First-principles data

| Crystal | Space group | Case | Method | Remark | Result |
|---|---|---|---|---|---|
| an adatom of P on free-standing monolayer 2H-WS2 | - | - | DFT-HSE06 | the same atoms are lower as another defect; such sites, shapes and spins missed their lab check | net spin magnetic moment (q = +1) 2 Bohr magnetons; shortest P–S bond length, charge state +1 2.09 Å; Δz of P above the outermost atomic plane (q = +1) 2.04 Å; Bader charge on P (q = +1) 0.60 e; net spin magnetic moment (q = 0) 1 Bohr magnetons; shortest P–S bond length, charge state 0 2.03 Å |
| InGaZnO4 in the amorphous state | - | O atom (bonded to 1 In and 2 Ga; 3.14 Å from the defect) at an O vacancy (charge +2; the missing O was bonded to 1 In, 1 Ga and 1 Zn; nearest metals Zn at 2.0 Å, Ga at 2.3 Å, In at 2.5 Å, Ga at 3.1 Å and Ga at 3.3 Å) | HSE06 on r²SCAN geometries | such values missed their lab check; a learned potential made the glass | ¹⁷O quadrupolar coupling constant C_Q 5.88 MHz |
| the reaction chain-C6* → CCCC* + C2* on Al/Co-terminated CoAl(110) | - | chain-C6: a chain of bare carbon atoms | harmonic transition-state theory on rev-vdW-DF2 | this method missed its lab check on barriers; the program warned about an electronic state; the barrier may be too low, as DFT didn't follow the whole path | log10 of the reverse rate coefficient in s⁻¹ per surface site at 300 °C, for unit coverages of the reacting species 1.3 |
| C2H5 adlayer on the Al-terminated γ-TiAl(110) surface | - | 1.37 nm² cell | r²SCAN+rVV10//rev-vdW-DF2 | not checked against measurements; the slab's lower magnetic state isn't used | adsorbate formation energy averaged over the layer, 0.7 nm⁻², with chemical potentials set by CH4(g) and H2(g) 1.42 eV |
| isolated slab of 2 cation layers cleaved from bulk rutile TiO2 (P42/mnm) along the (101) plane | - | bare | one-shot HSE06 on r²SCAN+rVV10 orbitals and geometries | not checked against measurements; the k-mesh can miss a band edge | average ionization potential of the two surfaces 7.96 eV |
| the gas-phase oxidative addition Pt(CH3)2 + SiH2Cl2 → PtH(SiHCl2)(CH3)2 | - | - | collision-limit rate theory on ωB97M-V//ωB97X-D3(BJ) | this method missed its lab check on rates; no saddle was found, and the real rate may be far lower; a species has a lower, rearranged form; may be far slower at low pressure; the bond is only partly broken in the product | log10 k∞ at 100 °C (upper limit, k∞ in cm³ molecule⁻¹ s⁻¹) -9.6; log10 k∞ at 200 °C (upper limit, k∞ in cm³ molecule⁻¹ s⁻¹) -9.5; log10 k∞ at 300 °C (upper limit, k∞ in cm³ molecule⁻¹ s⁻¹) -9.5; log10 k∞ at 400 °C (upper limit, k∞ in cm³ molecule⁻¹ s⁻¹) -9.5 |
| amorphous In-Zn oxide (In:Zn = 1:1) | - | O atom (neighbours Zn at 1.95 Å (which has 4 O), Zn at 2.01 Å (4 O), In at 2.23 Å (4 O), In at 2.30 Å (7 O); 2.72 Å from the defect) at an O vacancy (charge +1; the missing O was bonded to 1 In and 3 Zn; nearest metals In at 1.7 Å, Zn at 2.2 Å, Zn at 2.4 Å, Zn at 2.9 Å and Zn at 3.3 Å) | LAK on r²SCAN geometries | not checked against measurements; a learned potential made the glass; it may ionize in a larger cell; this form is never the stable one in HSE06 | ¹⁷O a_iso -46.1 MHz; ¹⁷O hyperfine principal value (smallest in magnitude) -35.4 MHz; intermediate-magnitude ¹⁷O A-tensor principal component -35.7 MHz; ¹⁷O hyperfine principal value (largest in magnitude) -67.3 MHz |
| O interstitial in amorphous In-Zn-O (In:Zn = 1:2) | - | at a site where it rests at charge 0 as a peroxide ion, with O bonded to Zn at 2.00 Å, Zn at 2.07 Å, In at 2.24 Å, and O bonded to In at 2.19 Å, In at 2.51 Å, Fermi level at the conduction band minimum, against ½O2 | HSE06 (relaxed in HSE06) | a learned potential made the glass; not checked against measurements, and a related check on crystals missed; one site in one model | charged-state formation energy (q = 0) 0.59 eV; charged-state formation energy (q = -2) -0.95 eV |
| vacant N site near the junction of Si4O5N2 with the (001) surface of Si | - | 1.0 Å into the amorphous Si4O5N2 from interface 2, at a site bonded to 3 Si | TASK | one site in one model; shallow levels aren't counted; the defect moves or rebonds away from this site | q(EF = E_VBM), Si 1 e; equilibrium defect charge for the Fermi level at EC of Si 0.00 e |
| substitutional H on an O site in amorphous indium gallium oxide (In/Ga = 2/1) | - | - | DD-PBE0 | a learned potential made the glass; not checked against measurements; in r2SCAN it would probably ionise first at some sites | standard deviation of the easiest single hop's barrier height over sites, for H hopping from metal to metal in charge state +1 0.66 eV; σ(Em,min) over sites, metal-bound H → OH, q = +1 0.35 eV |
| bare Ru(0001) against SiOCH (modelled by methylated amorphous SiO2 with 2.8 Si-CH3 and 1.4 OH per nm²) | - | initial uptake of tetrakis(dimethylamido)titanium with no inhibitor, precursor at 10 Pa | transition-state theory on rev-vdW-DF2//r²SCAN+rVV10 (no better than guessing on published processes) | this method missed its lab check on sticking probabilities; first steps on ideal surfaces, not a film's selectivity; one patch of a glass that a learned potential made; the slab may have a lower form; this approach missed its lab check on selectivity; uptake on Ru(0001) may be too high; uptake on SiOCH may be too high | log10[uptake rate on Ru(0001) / uptake rate on SiOCH] at 150 °C 0.0; log10[uptake rate on Ru(0001) / uptake rate on SiOCH] at 250 °C 0.0; log10[uptake rate on Ru(0001) / uptake rate on SiOCH] at 350 °C 0.0 |
| interstitial O near the interface of SiO2 on Si3N4 | - | 5.5 Å into the amorphous SiO2 from interface 1, bonded to 2 Si at charge 0, bonded to 2 Si at charge -2 | HISS | one site in one model; the defect moves or rebonds away from this site; not converged with the cell's size; its depth differs with its charge; the same calculation in HSE06 missed its lab check | U_eff = E(q+1) + E(q−1) − 2E(q) at q = -1 0.24 eV |
| W (110), bare | - | reaction Mo(MeCp)(CO)2(NO) → O* + C8H7MoNO2* (Mo(MeCp)(CO)2(NO) = dicarbonyl(methylcyclopentadienyl)(nitrosyl)molybdenum) at a full inhibitor layer of acetylacetone (enol) (bound by Hacac → C5H7O2* + ½ H2; 2.7 per nm²), 1.48 nm² cell, gas at 10 Pa | transition-state theory on rev-vdW-DF2//r²SCAN+rVV10 | not checked against measurements; a spectator ligand has slipped on or left its metal; from a constrained structure, not a true saddle; the top may be a constrained point on the way into the layer; with estimated vibrations | log10 of the net turnover frequency in s⁻¹ at 150 °C, neglecting competing reactions -10.4; log10 of the net turnover frequency in s⁻¹ at 250 °C, neglecting competing reactions -9.4; log10 of the net turnover frequency in s⁻¹ at 350 °C, neglecting competing reactions -9.1 |
| bare Cu(111) versus methylated amorphous SiO2 (a model of SiOCH), with 2.8 Si-CH3 and 1.4 OH per nm² | - | initial uptake of bis(cyclopentadienyl)ruthenium after the inhibitor butylphosphonic acid (100 Pa; a layer with a one-molecule gap in each cell wherever it stays, which leaves SiOCH with none), precursor at 10 Pa | transition-state theory on r²SCAN+rVV10 (no better than guessing on published processes) | this method missed its lab check on sticking probabilities; first steps on ideal surfaces, not a film's selectivity; one patch of a glass that a learned potential made; the limits are for a further step that takes 1 s or no time; the slab may have a lower form; this approach missed its lab check on selectivity; uptake on Cu(111) is rough; uptake on SiOCH may be too low | lower limit of log10 of the uptake-rate ratio Cu(111)/SiOCH at 150 °C -13.7; log10(uptake rate on Cu(111) / uptake rate on SiOCH) at 150 °C, upper limit -12.1 |
| reaction Co(SiH3)(CO)⁺(g) → Co(SiH3)(g) + CO⁺(g) | - | - | ωB97M-V//ωB97X-D3(BJ) | not checked against measurements; spin-contaminated | dissociation energy at 0 K 7.83 eV |
| ZnTe | F-43m | 30° Shockley partials, Burgers vector 1/6⟨112⟩, line along ⟨110⟩, glide plane (111), core structure: glide set, unreconstructed, dipole array with cores 20 Å apart | HSE06 on r²SCAN geometries | the same calculation in r2SCAN missed its lab check | mean dislocation core energy difference from the lowest r2SCAN structure, averaged over Te and Zn cores 0.003 eV/Å |
| YAG (Y3Al5O12) | - | Y-site As | G0W0@r²SCAN + r²SCAN relaxation energies | a charge may not be stable; the host's gap may be too narrow; not converged with the cell's size; not checked against measurements | E(+2/+1) - E_VBM 2.02 eV; E(+1/0) - E_VBM 1.91 eV |
| Si(001)-(2×1) slab with the remaining surface sites passivated by hydrogen | - | band of the umbrella of SiH3 bonded to Si (one mode per cell) at the reacting site after the step Si2H6(g) → Si2H5* + H* (at the two atoms of one dimer (bare Si and bare Si)), 2.4 nm² cell | rev-vdW-DF2 | the product may have lower forms | harmonic frequency 838 cm-1 |
| the reaction MoOCl* → MoCl* + O* on Si-terminated Mo5Si3(110) | - | - | rev-vdW-DF2 | this method missed its lab check; the saddle has no imaginary mode on a rigid slab | forward activation barrier from the adsorbed reactant 0.21 eV |
| ZB GaAs | - | interstitial Ir, net spin 2 μB at charge +1 and 1 μB at charge 0, in a metastable form at charge +1 | HISS | the spin is unsure; this method missed its lab check | E(+1/0) - E_VBM 0.52 eV; E_CBM - E(+1/0) 1.20 eV |
| the aqueous cleavage of the Si-O bond of SiF3-OB(OH)2 (a cluster model of borosilicate glass) by H3PO4 | - | 3 further explicit waters, etchant at 1 mol/L, associative path | PBE0-D3(BJ)/SMD//B3LYP-D4 | this method missed its lab check; in ωB97M-V/SMD it lies below a neighboring minimum, so is no barrier from that side | Gibbs free energy of the first transition state (Si-O bond formation) relative to the separated reactants at 25 °C 29.6 kJ/mol; ΔG‡ for H transfer via TS3 measured from the separated reactants at 25 °C 11.9 kJ/mol; G_rel of the 4th TS (H transfer, 25 °C, zero at separated reactants) 25.2 kJ/mol; Gibbs energy of the fifth transition state relative to the separated reactants (Si-O breaks and H transfer, 25 °C) 28.5 kJ/mol |
| bare CoSi2(111) slab whose topmost trilayer is Si–Co–Si | - | surface Si atom (bonded to 3 Co and 2 Si, and to C of the adsorbate; level with the adsorbate-free surface's top heavy atom) beside intact adsorbed CF2, coverage 0.91 per nm² | PBEsol ΔSCF on r²SCAN+rVV10 geometries | its lab check passed, but had no case like this; at best metastable, as a reacted form is lower | Si 2p3/2 BE (vs. EF, one-point calibration to experiment) 99.14 eV; XPS chemical shift of Si 2p3/2 from the substrate component -0.44 eV |
| zinc-blende GaSb | F-43m | Mg on Ga's site, charge -1, no free-carrier scattering, 1e20 defects/cm³ | HSE06 (partly with r²SCAN force constants) + T-matrix and Boltzmann transport | the same calculation in r2SCAN missed its lab check on dopants that give free carriers; the defect's scattering is probably a little low | loss of lattice thermal conductivity (LTC) at room temperature 38 %; increase in inverse thermal conductivity at room temperature 15 m K/kW |
| Cu (111), bare | - | reaction C5H7O2* + H2O → Hacac + OH* at a full inhibitor layer of acetylacetone (enol) (bound by Hacac → C5H7O2* + ½ H2; 2.7 per nm²), 1.48 nm² cell | RPBE//r²SCAN+rVV10 | r2SCAN+rVV10 missed its lab check on layers' densities and losses | overall reaction energy, separated reactants to separated products -0.72 eV |
| amorphous HfO2 with a surface OH density of 6.7 nm⁻² | - | C atom (bonded to 3 H and Si; one of 3 alike) of intact adsorbed SiMe3(NMe2), coverage 0.84 per nm² | PBEsol ΔSCF on r²SCAN+rVV10 geometries | not checked against measurements; one small patch, and a learned potential made the glass | C 1s core-level shift (CLS) from the C site with 3 H and one Si as nearest neighbors in an isolated DMATMS molecule -0.71 eV |
| wurtzite AlN | P63mc | Zr on Al's site | r²SCAN with HSE06 band edges | less sure for a partly filled d or f shell; the host's gap may be too narrow; this method missed its lab check | E(+1/0) - E_VBM 4.71 eV; E_CBM - E(+1/0) 0.89 eV; E(0/-1) - E_VBM 5.27 eV; E_CBM - E(0/-1) 0.33 eV |
| 4H-SiC | P63mc | C-site Zr, 4H polytype, quasi-cubic (k) C site, charge +1, 1 unpaired electron, Zr relaxed off the site, no free-carrier scattering, averaged over directions | HSE06 (partly with r²SCAN force constants) + T-matrix and Boltzmann transport | the same calculation in r2SCAN missed its lab check on dopants that give free carriers; the defect's scattering is probably a little low; leaves out scattering by the defect's spin or reorientation; from a small supercell, whose images affect the defect strongly | defect concentration for a 10% reduction in lattice thermal conductivity at room temperature 1.2e+18 per cm³; defect concentration for a 50% reduction in lattice thermal conductivity at room temperature 2.4e+19 per cm³ |
| Au substitutional at the Se site of freestanding single-layer 1T-PtSe2 | - | - | DFT-HSE06 | such sites, shapes and spins missed their lab check | net spin magnetic moment (q = -1) 2 Bohr magnetons; shortest Au–Pt bond length, charge state -1 2.67 Å; Bader charge on Au (q = -1) 0.01 e |
| O2 on S's site in free-standing monolayer 1T-SnS2 | - | - | rev-vdW-DF2 | - | q at EF = E_VBM + Eg/2 0.00 e |
| organosilicate glass (SiCOH) with one methyl group to three Si (modelled as Si30C10O55H30) | - | reaction Si-O + NH3 → Si-NH2 + H-O of one molecule with one Si-O bond, at one 1.62 Å bond picked for a low transition state, with the attacked Si bonded to 4 O, and the leaving O to 2 Si at an angle of 122° to the bond | transition-state theory on r²SCAN+rVV10 | not checked against measurements; the glass is a bond-switching model; no tunnelling or back reaction | log10(r/s⁻¹) for the per-bond rate r at 400 °C and an equilibrium gas pressure of 1 bar -0.2; log10(r/s⁻¹) for the per-bond rate r at 900 °C and an equilibrium gas pressure of 1 bar 2.3 |
| the third transition state in the aqueous cleavage of the Si-N bond of Si(CH3)(NH2)2-NHSiH3 (a cluster model of SiCN) by acid hydrolysis with H3O⁺ | - | 3 further explicit waters, etchant at 1 mol/L, associative path; at this point: H transfer | B3LYP-D4/C-PCM | - | distance between the central Si and the leaving N 1.816 Å; imaginary frequency (absolute value) 785 cm-1 |
| pair of neutral Si and Bi atoms in vacuum | - | lowest electronic state found, head-on collision, by centre-of-mass energy | scalar-relativistic PBE0 | not checked against measurements | turning-point distance for a collision energy of 300 eV 0.841 Å; turning-point distance for a collision energy of 1000 eV 0.596 Å; turning-point distance for a collision energy of 3000 eV 0.4136 Å |